Simulation summary

DFT-PBEsol gives Sr₂MgN₆C₆O₆ (space group R3̄) a calculated band-gap energy of 4.2 eV.
HLE17 predicts that CdSnGe₂P₄ (space group I4̄) has a calculated band-gap energy of 0.0 eV.
BEEF-vdW gives AgCuHgGeSe4 (space group I-4) a calculated band-gap energy of 0.0 eV.
GLLB-SC predicts that ZrSnO₄ (space group I4̄m2) has a calculated band-gap energy of 6.0 eV.